{"formula": "C", "sg": "R-3m", "xc": "rVV10", "remark": "doubtful: the k-mesh, or the interpolation on it, may be too coarse; without LO-TO splitting", "highest zone-center phonon [cm-1]": 1563, "observed": "C (diamond, Fd-3m): highest zone-centre phonon 1332.3 cm⁻¹ (Raman)"}
{"formula": "zinc-blende magnesium selenide", "sg": "F-43m", "case": "at 0.5 GPa", "xc": "PET-OMAD-S (machine-learned potential)", "remark": "without LO-TO splitting", "highest zone-center phonon [cm-1]": 270}